Computed values

Within HSE06 ΔSCF on r2SCAN+rVV10 geometries, a surface O atom (bonded to H and Hf, and to Hf of the adsorbate; accepting an H bond from O; 0.3 Å below the adsorbate-free surface's top heavy atom) beside intact adsorbed Hf(NEtMe)4 on HfO2(-111) (monoclinic, hydroxylated, 2.3 terminal OH + 2.3 bridging OH + 2.3 H2O per nm²) (coverage 0.76 per nm²) (remark: its lab check passed, but had no case like this; at best metastable, as a reacted form is lower; a bond of the surface opens) is found to have an O 1s core-level binding energy (CLBE, from the surface's pre-adsorption vacuum level, aligned to one measured peak) of 535.98 eV and an O 1s chemical shift referenced to the substrate's own O 1s line of 1.26 eV.

A surface O atom (bonded to 3 Al, and to Al of the adsorbate; 0.1 Å below the adsorbate-free surface's top heavy atom; one of 3 alike) beside intact adsorbed Al(NMe2)3 on bare α-Al2O3(0001) (coverage 0.73 per nm²) was studied in r2SCAN ΔSCF on r2SCAN+rVV10 geometries (remark: its lab check passed, but had no case like this; partly dissociated, with a bond stretched by over 18%), where its O 1s core-level binding energy (CLBE, from the surface's pre-adsorption vacuum level, aligned to one measured peak) equals 536.08 eV, its O 1s chemical shift referenced to the substrate's own O 1s line equals 0.74 eV, its initial-state contribution to the O 1s core-level shift relative to the substrate peak equals 0.53 eV and its final-state contribution to the O 1s core-level shift relative to the substrate peak equals 0.21 eV.

Within HSE06 ΔSCF on r2SCAN+rVV10 geometries, an O atom (in C12H28HfO4; bonded to C and Hf; one of 3 alike) of reacted Hf(OiPr)4 (split into C9H21HfO3 (on O) and C3H7O (on Si)) on amorphous SiO2 with 4.1 Si-CH3 groups/nm² (coverage 0.34 per nm²) (remark: its lab check passed, but had no case like this; one small patch, and a learned potential made the glass; other products may be lower) is found to have an O 1s core-level binding energy (CLBE, from the surface's pre-adsorption vacuum level, aligned to one measured peak) of 536.04 eV and an O 1s chemical shift referenced to the substrate's own O 1s line of -1.24 eV.